Computed values

Calculations on ordered Ge0.5Sn0.25Si0.25O2 (space group P-1, triclinic) with AM05 yield a harmonic mean of the directional hole effective masses of 1.373 m_e.
With mBJ, we obtain for ordered Si0.5Ge1.5As2O (space group P1, triclinic) a harmonic mean of the directional hole effective masses of 0.546 m_e.